Simulation summary

Ti6ON [P-31c] | DFT (r2SCAN) | λep⟨(ħω)²⟩ with the r²SCAN functional: 311 meV² | α²F-weighted log-average phonon energy from r2SCAN: 29.3 meV
α-MgPd3 [I4/mmm] | DFT (r2SCAN) | λep⟨(ħω)²⟩ with the r²SCAN functional: 75 meV² | α²F-weighted log-average phonon energy from r2SCAN: 11.6 meV | Bc(0 K): 0 mT
GaNbScC [P-6m2] | DFT (r2SCAN) | λep⟨(ħω)²⟩ with the r²SCAN functional: 354 meV² | Allen–Dynes logarithmic average frequency: 16.9 meV
ThNdSb2 [I41/amd] | DFT (r2SCAN) | λep⟨(ħω)²⟩ with the r²SCAN functional: 41 meV² | α²F-weighted log-average phonon energy from r2SCAN: 11.9 meV | Bc(0 K): 0 mT
In2CuY [I4/mmm] | DFT (r2SCAN) | λep⟨(ħω)²⟩ with the r²SCAN functional: 50 meV² | α²F-weighted log-average phonon energy from r2SCAN: 10.3 meV
Pt2LuB [P6222] | DFT (r2SCAN) | λep⟨(ħω)²⟩ with the r²SCAN functional: 167 meV² | α²F-weighted log-average phonon energy from r2SCAN: 15.1 meV
SnIn3O6 [R-3] | DFT (r2SCAN) | λep⟨(ħω)²⟩ with the r²SCAN functional: 511 meV² | Allen–Dynes logarithmic average frequency: 38.7 meV
Hf4Sc3N8 [C2/m] | DFT (r2SCAN) | λep⟨(ħω)²⟩ with the r²SCAN functional: 656 meV² | α²F-weighted log-average phonon energy from r2SCAN: 35.6 meV
Tb5SbTe5 [C2/m] | DFT (r2SCAN) | λep⟨(ħω)²⟩ with the r²SCAN functional: 40 meV² | α²F-weighted log-average phonon energy from r2SCAN: 10.7 meV | Bc(0 K): 0 mT
Pd3CaSi2 [C2/m] | DFT (r2SCAN) | λep⟨(ħω)²⟩ with the r²SCAN functional: 169 meV² | Allen–Dynes logarithmic average frequency: 16.5 meV
Th3BaAs4 [P63/mmc] | DFT (r2SCAN) | λep⟨(ħω)²⟩ with the r²SCAN functional: 57 meV² | α²F-weighted log-average phonon energy from r2SCAN: 12.6 meV | Bc(0 K): 0 mT